Computed values

| formula | method | work of separation [J/m²] | shortest distance across [Å] | interface dipole [eV] |
|---|---|---|---|---|
| Pnma SrZnO2(001) on R-3m CuGaO2(11-20) | r²SCAN+rVV10 | 1.29 | 1.93 | -0.607 |
| cubic SrO (100)/hexagonal Sc$_{2}$O$_{2}$S (0001) | r²SCAN+rVV10 | 0.658 | 1.96 | -1.50 |